First-principles data

| compound | symmetry | method | result | experiment |
|---|---|---|---|---|
| NH$_2$F$_7$ | Cmm2, no. 35 | r2SCAN+rVV10 | mass density 2.30 g/cm3; cohesive energy (E$_{coh}$) 2.52 eV per atom | - |
| RbCu$_3$P | P4/nmm, no. 129 | r2SCAN+rVV10 | mass density 4.53 g/cm3; energy relative to the most stable decomposition products 86 meV atom⁻¹; cohesive energy (E$_{coh}$) 3.50 eV per atom; DOS at E$_F$ 0.54 per eV per atom | - |
| YCu$_2$Sn$_2$ | P4/nmm, no. 129 | DFT (r2SCAN) | mass density 7.43 g/cm3; energy relative to the most stable decomposition products 48 meV atom⁻¹; cohesive energy (E$_{coh}$) 4.05 eV per atom; DOS at E$_F$ 0.30 per eV per atom | - |
| Na$_2$O$_2$ | Cmce, no. 64 | r2SCAN+rVV10 | mass density 2.58 g/cm3; energy relative to the most stable decomposition products 14 meV atom⁻¹; cohesive energy (E$_{coh}$) 3.21 eV per atom | Na2O2 (hexagonal, P-62m): density = 2.6 g/cm³ |
| Hf$_2$SnGeTe$_6$ | Cm, no. 8 | r2SCAN+rVV10 | mass density 6.95 g/cm3; cohesive energy (E$_{coh}$) 4.23 eV per atom | - |
| Cs2KSbF6 | R3m | r2SCAN+U | mass density 4.24 g/cm3 | - |
| LaZnSn | P$\bar{6}$m2, no. 187 | DFT (r2SCAN) | mass density 6.76 g/cm3; energy relative to the most stable decomposition products 44 meV atom⁻¹; DOS at E$_F$ 0.56 per eV per atom | - |
| cubic CsLiMoO$_4$ | - | DFT (r2SCAN) | mass density 3.34 g/cm3; energy relative to the most stable decomposition products 7 meV atom⁻¹; cohesive energy (E$_{coh}$) 5.07 eV per atom | - |